Calculated properties

The (11-1) surface of CaMnGe2O6 (space group C2/c) was studied in r2SCAN+U, where its surface energy σ equals 0.93 J/m².